Simulation summary

Crystal & Symmetry & Functional & Elastic stiffness coefficient c33 [GPa] & Elastic stiffness coefficient c44 [GPa] & ν (Hill average) & Polycrystalline P-wave velocity [km s⁻¹] & Transverse acoustic velocity v_T in polycrystalline form [km s⁻¹] & Debye temperature (elastic) [K] \\
\hline
SrCu2GeSb2 & P-3m1 & PBEsol & 63.75 & 18.48 & 0.351 & 3.562 & 1.709 & 204.7 \\
Ba5LiZn4 & P4/mmm & PBEsol & 27.42 & 16.23 & 0.220 & 2.824 & 1.692 & 173.3 \\